DFT results

Calculations on a Co interstitial defect adjacent to a Ge substitutional in Si (charge +1, spin 1, about C2v symmetry, nucleus: Co with 9 Si at 2.42 to 2.75 Å and 1 Ge at 2.77 Å, part of the defect and with the most spin) with PBEsol on HSE06 geometries yield a net unpaired spin inside the atomic Voronoi polyhedron of 1.314 electrons.